[transition-state theory on r2SCAN+rVV10] a-SiO2 with an OH site density of 4.1 sites/nm², reaction O-H* + MoO2Cl2 → O-MoO2Cl* + HCl at a full inhibitor layer of (dimethylamino)trimethylsilane (bound by SiMe3(NMe2) + H* → SiC3H9* + C2H7N; 2.8 per nm²), less one molecule per cell,, at a gas pressure of 10 Pa, in a 1.45 nm² simulation cell (remark: not checked against measurements; one patch of a glass that a learned potential made; the slab has a lower form; with estimated vibrations): log10 of the rate coefficient for desorption of the gaseous product in s⁻¹ at 400 °C = 12.4, base-10 logarithm of the reactive sticking coefficient, 400 °C = -6.3